DFT results

Compound & Case & Functional & Remark & Log10 of the forward rate constant in s⁻¹ (200 °C) & Log10 of the forward rate constant in s⁻¹ (300 °C) & Log10 of the forward rate constant in s⁻¹ (400 °C) \\
\hline
reaction Ru(cymene)(tmm)* → Ru(cyclo[C(C(CH3)2)CHCHC(CH3)CHCH])(tmm)* + H* on Ru(0001) precovered with 5.0 O per nm² & 1.59 nm² cell, cymene: p-cymene, tmm: trimethylenemethane & harmonic transition-state theory on r2SCAN+rVV10//rev-vdW-DF2 & the same calculation in rev-vdW-DF2 missed its lab check on clean surfaces' barriers; may be too fast, as any rise to the separated fragments isn't counted & 9.3 & 10.0 & 10.5 \\